A Ga atom (bonded to 4 O; 3.57 Å from the defect) at an O vacancy (charge 0; the missing O was bonded to 1 Ga and 2 Zn; nearest metals Ga at 1.5 Å, Zn at 1.5 Å, Zn at 2.2 Å, Ga at 3.2 Å and Ga at 3.6 Å) in amorphous InGaZnO4 was studied in DFT (r2SCAN) (remark: not checked against measurements; a learned potential made the glass; with the core hole its sign may differ), where its initial-state chemical shift of the Ga 1s binding energy from its mean in the defect-free film equals -0.08 eV and its initial-state ΔBE(Ga 1s) vs. the same atom without the defect equals 0.12 eV.

One impact of a neutral 15 eV Ar atom on rearranged form of amorphous SiO2 with F (incident along the normal, aimed at a point 0.1 Å from the middle of the widest gap between the top atoms, on a line that passes 1.84 Å from F 0.5 Å below the top and 1.56 Å from O 1.2 Å below the top, slab at 0 K, depths below the host's highest atom, negative above it) was studied in r2SCAN molecular dynamics (remark: one trajectory, not a mean; a learned potential made the glass), where its depth coordinate of the projectile at time 522.5 fs equals -1.50 Å.

the reaction Rh(acac)(CO)2(g) + 3/4 chd(g) → Rh(s) + 5/4 C6H6(g) + 4 CO(g) + 11/4 H2(g) (acac: acetylacetonate, chd: 1,3-cyclohexadiene) was studied in CCSD(T) with measured sublimation enthalpies, where its enthalpy change of the reaction at 298 K equals 2.30 eV.

a perovskite superlattice with SrTiO₃ and LaAlO₃ layered parallel to the (111) plane (1 and 1 cation planes in turn, stress-free, space group I-4, pseudocubic axes a ≤ b ≤ c, single domain at 0 K and fixed strain) was studied in r2SCAN+rVV10 with PBEsol's Born charges and ε∞ (remark: this method missed its lab check; its symmetry isn't settled; omits the quantum motion that keeps real SrTiO3 non-polar), where its k value normal to the layers between fields of ±1 MV/cm equals 44.9, its polarization induced by 1 MV/cm (normal to the layers, in the stiffer sense) equals 3.80 μC/cm², its energy density stored at 1 MV/cm (normal to the layers, in the stiffer sense) equals 1.73 J/cm³, its polarization induced by 1 MV/cm (normal to the layers, in the softer sense) equals 3.98 μC/cm² and its energy density stored at 1 MV/cm (normal to the layers, in the softer sense) equals 1.78 J/cm³.

As measured, GaAs (F-43m) has a = 5.65 Å (300 K). Within HSE06 (as a correction to r2SCAN forces), ZB gallium arsenide is found to have an a-axis lattice constant of 5.667 Å.

Within r2SCAN+rVV10, polar orthorhombic (Pca21) HfO₂ with Er on 6.25% of the cation sites and compensating vacancies on 1.56% of the O sites ((111) film at 0% biaxial strain, one quasi-random Hf30Er2O63 cell, single domain, axis 1 the long one and 3 along the polarization as counted from fluorite) (remark: not checked against measurements) is found to have a second-order elastic constant C44 of 92 GPa, a second-order elastic constant C55 of 87 GPa and a second-order elastic constant C66 of 126 GPa.

The reaction Hf(NO3)4 → HfN4O12* (with its ring open) at a full inhibitor layer of aniline (bound by aniline → C6H6N* + ½ H2; 1.9 per nm²) on bare Ru(0001) (1.57 nm² cell) was studied in r2SCAN+rVV10 (remark: not checked against measurements), where its reaction energy from the separated reactants to the adsorbed products equals -5.06 eV.

Within HSE06 on r2SCAN geometries, an O atom (bonded to 1 In, 1 Ga and 2 Zn; 3.45 Å from the defect) at interstitial H (charge +1; as a hydroxyl; nearest metals Zn at 2.6 Å, Ga at 2.7 Å, Zn at 2.8 Å, Zn at 2.8 Å and In at 2.9 Å) in amorphous 5:1:6 indium-gallium-zinc oxide (remark: such values missed their lab check; a learned potential made the glass) is found to have a ¹⁷O QCC (C_Q) of -2.01 MHz.

the reaction Si(OSiH₃)F₂-OSiH₃ + HO₂⁻ (aq, Si-O cleavage, anion O-O bond kept, SiO₂ cluster model) (3 further explicit waters, etchant at 1 mol/L, associative path) was studied in LC-ωPBE-D3(BJ)/SMD//B3LYP-D4 (remark: this method missed its lab check; no saddle was found, so a constrained structure stands in for it), where its Gibbs free energy change at 25 °C from the separated reactants to transition state 1 (Si-O bond-forming step) equals 30.6 kJ/mol.

Within DFT (r2SCAN), Ruᵢ in germanium-I (remark: the spin is unsure; a lower state may be missing) is found to have a N_unpaired (q = -1) of 1 and a Ru site-projected magnetic moment inside the PAW augmentation sphere, defect charge -1 of 0.49 μ_B.

Within PBEsol ΔSCF on r2SCAN+rVV10 geometries, a C atom (in CH3Cl2Si; bonded to 3 H and Si) of reacted SiMeCl3 (split into CH3Cl2Si (on Ir) and Cl (on Ir)) on clean (111) surface of iridium (coverage 0.98 per nm²) (remark: its lab check passed, but had no case like this; other products may be lower) is found to have a C 1s BE (vs. E_F, one-point calibration to experiment) of 283.59 eV.

Within DFT (r2SCAN), Fᵢ diffusion in bcc tungsten (path: the lowest for long-range travel) (remark: the same calculation in PBEsol missed its lab check) is found to have a lowest principal component of the activation elastic dipole tensor, transition state minus the orientation average of the ground state (positive if the crystal expands) of -7.3 eV, a second-largest eigenvalue of the migration dipole tensor P_sad − ⟨P_gs⟩, ground state averaged over its orientations, positive sign for dilation of 1.9 eV and a largest eigenvalue of ΔP_ij = P_ij(saddle) − ⟨P_ij(ground state)⟩ averaged over orientations (positive for lattice expansion) of 6.2 eV.